{"compound": "CaSTe4", "space_group": "Cmcm", "method": "MACE-MPA-0 (machine-learned potential)", "lowest zone-center optical phonon frequency (negative if imaginary) [cm-1]": -35.92}
{"compound": "cubic F₆K₂NaSc", "space_group": "Fm-3m, no. 225", "system": "on the lattice of K2NaAlF6", "method": "HSE06", "calculated Eg (direct) [eV]": 9.884}
{"compound": "cubic MoTi", "space_group": "Pm-3m, no. 221", "method": "EAM (force field)", "vL (polycrystal) [km s⁻¹]": 6.327, "transverse elastic wave velocity in the polycrystal [km s⁻¹]": 3.425, "Debye temperature from elastic wave velocities [K]": 448.1}
{"compound": "rhombohedral Ba₂N", "space_group": "R-3m, no. 166", "system": "+1.2% biaxial strain in the (0001) plane", "method": "r2SCAN", "εzz (z normal to the (0001) plane) [%]": -0.301}
{"compound": "TiMo3", "space_group": "P4/mmm", "method": "r2SCAN", "lowest zone-center optical phonon frequency (negative if imaginary) [cm-1]": 188.4, "phonon-induced electrical resistivity parallel to the basal plane at 300 K [micro-ohm cm]": 7.923, "c-axis ρe-ph at 300 K [micro-ohm cm]": 7.707, "dimensionless electron–phonon coupling λel-ph": 0.406, "mean free path le of conduction electrons at 300 K [nm]": 9.168}
{"compound": "D022 Al₃Nb", "method": "revPBE", "density of states N(E) averaged over approximately EF ± 0.2 eV [states/eV per atom]": 0.130}
{"compound": "cubic SnZr₃", "space_group": "Pm-3n, no. 223", "system": "on the lattice of Nb3Sn", "method": "r2SCAN", "density of states N(E) averaged over approximately EF ± 0.2 eV [states/eV per atom]": 1.111}
{"compound": "B32 GaLi", "system": "-3% biaxial strain in the (001) plane", "method": "MACE-MPA-0 (machine-learned potential)", "lowest zone-center optical phonon frequency (negative if imaginary) [cm-1]": 147.7}